With HSE06 hybrid DFT, we obtain for Ga7 N8 Se1 (Cm, monoclinic) (close pair) a minimum distance between the two selenium atoms of 2.626 Å.